When SnV2O7 in Pa-3 is calculated with DD-RSH-CAM with spin-orbit coupling, the calculated band gap is 6.34 eV.
We ran HSE06+D3 on O2Te in No. 14 and found that its calculated band gap is 3.41 eV. Experimentally, O2Te (α, P41212) has an optical gap of 3.75 eV.
When InWO4 in Pnma is calculated with TASK, the calculated band gap is 3.89 eV.
We ran HSE06 on hexagonal Gd2O3 in No. 164 and found that its calculated band gap is 5.56 eV. Experimentally, Gd2O3 (Ia-3) has a band gap of 5.2 eV.